First-principles data

HSE06 gives cubic AsOsTe [F$\bar{4}$3m] a calculated band-gap energy of 0.5 eV.